| formula | space group | case | functional | atomic volume [Å³/atom] |
|---|---|---|---|---|
| WMo2N3 (tungsten molybdenum nitride) | P-6m2, No. 187 | - | PBEsol | 10.0 |
| MgInAlO4 (magnesium indium aluminum oxide) | R3m, No. 160 | -1.2% uniaxial strain along [0001] | SevenNet-l3i5 (machine-learned potential) | 11.5 |
| CsCl-type TiCo | - | - | EAM (force field) | 14.2 |
| Sr3AsSb | Pm-3m, No. 221 | at 2 GPa | PET-OMat-S (machine-learned potential) | 37.7 |